amorphous HfO2 with 6.7 OH per nm², reaction GeH4 → GeH3* + H* (with the H going to the surface's O), 1.19 nm² cell, gas at 10 Pa; transition-state theory on rev-vdW-DF2//r²SCAN+rVV10 (remark: this method missed its lab check on sticking probabilities; one patch of a glass that a learned potential made; other bonds change too; with estimated vibrations); log10 of the rate constant of the reaction from the adsorbed state in s⁻¹ (250 °C) 2.6
zinc-blende ZnSe (F-43m), Sb on Zn's site; DD-RSH-CAM (remark: a further charge may be stable); lowest stable charge -1 e
the reaction NbCp(CO)4(g) + 16/3 SiH2Cl2(g) → NbSi2(s) + 10/3 SiHCl3(g) + 5/3 CH3CCH(g) + 4 CO(g) + 5/2 H2(g) + 2/3 HCl(g); rev-vdW-DF2 (remark: this method missed its lab check, putting depositions too far uphill); electronic reaction energy 4.53 eV; reaction free energy with each gas at 1 bar (200 °C) 0.50 eV; reaction free energy with each gas at 1 bar (300 °C) -0.27 eV; reaction free energy with each gas at 1 bar (400 °C) -1.04 eV
an O vacancy with added NH near the interface of amorphous SiO2 on amorphous InGaZnO4 (model 2), 0.5 Å into the amorphous InGaZnO4 from interface 2; HSE06 (remark: one site in one model; the defect moves or rebonds away from this site; a lower structure may be missing; not checked against measurements); passivation reaction energy (negative if exothermic) exchanging atoms with N2 molecules and H2 molecules (Fermi level at mid-gap of amorphous InGaZnO4) 1.42 eV; passivation reaction energy (negative if exothermic) from NH3, releasing H2 (Fermi level at mid-gap of amorphous InGaZnO4) 2.53 eV
bare Cu(111), reaction [CH3S]* + Ru(tmm)(CO)3 → [CH3S]Ru(tmm)(CO)2* + CO (Ru(tmm)(CO)3 = tricarbonyl(trimethylenemethane)ruthenium) at a full inhibitor layer of methanethiol (bound by MeSH → CH3S* + ½ H2; 6.1 per nm²), less one molecule per cell,, 1.48 nm² cell; optB88-vdW//r²SCAN+rVV10 (remark: not checked against measurements); reaction energy (from the separated reactants to the adsorbed products) 0.00 eV
Ru(CO)(NH3)⁺ + CO + 2e⁻ channel in electron ionization of gas-phase Ru(CO)2(NH3); CCSD(T)//ωB97X-D3(BJ) (remark: not checked against measurements; a large triples correction; a ground state's spin is unsure); thermochemical threshold energy at 0 K 8.73 eV
intermediate species in the vapor-phase oxidative addition RuCl2(CO)2 + H2 → RuH2Cl2(CO)2, singlet, with both the reactant and the product bonds; ωB97M-V//ωB97X-D3(BJ) (remark: not checked against measurements); enthalpy at 298 K relative to the separated reactants -34.1 kJ/mol
Mo(110) (clean surface), reaction IMe → C5H7N2* + H* (by C-H scission; IMe = 1,3-dimethylimidazol-2-ylidene), 1.12 nm² surface unit cell; rev-vdW-DF2//r²SCAN+rVV10 (remark: not checked against measurements); reaction energy (from the separated reactants to the adsorbed products, with the surface annealed) -3.69 eV
wurtzite GaN with Er on 50% of the cation sites, stress-free, one quasi-random Ga24Er24N48 cell; LDA (remark: not checked against measurements); longitudinal sound speed along c at open circuit 5.11 km/s
amorphous InGaZnO4 (cooled at 3 K/ps), O atom (bonded to 2 In and 1 Ga at 1.84 to 2.13 Å), defect-free, quenched sample 7; r²SCAN with semicore states (remark: such values missed their lab check; a learned potential made the glass); quadrupole coupling C_Q of ¹⁷O 5.13 MHz
cubic Rh (Fm-3m, no. 225), substrate-free layer, 1.76 nm thick, parallel to the (111) plane, 8 atomic planes, ordered array of 8 H adatoms per nm² on the upper surface, at 300 K, current flow in the [10-1] direction; RPBE on rescaled r²SCAN geometries (remark: not checked against measurements; functionals differ widely on its moments); ballistic conductance per width (Fermi level shifted by -0.2 eV) 39.2 G₀/nm; ballistic conductance per width (Fermi level shifted by -0.1 eV) 37.5 G₀/nm; ballistic conductance per width (Fermi level shifted by +0.1 eV) 38.1 G₀/nm; ballistic conductance per width (Fermi level shifted by +0.2 eV) 36.7 G₀/nm
Hf(NEt2)4 adsorbed on amorphous Al2O3 with 7.2 OH per nm², adsorbed without dissociation, 0.45/nm²; r²SCAN+rVV10 (remark: one small patch, and a learned potential made the glass; the surface is metastable, as it has a lower form; at best metastable, as a reacted form is lower in r2SCAN+rVV10); net Bader charge on the adsorbate 0.01 e; vacuum level shift on adsorption 0.23 eV